Computed values

We ran DFT-r2SCAN on the neutral Ta vacancy in Ta2BP (No. 166) (28 atoms/cell) and found that its average outward breathing displacement of the defect's nearest neighbours is 0.026 angstrom and its largest displacement magnitude among host-lattice atoms is 0.114 angstrom.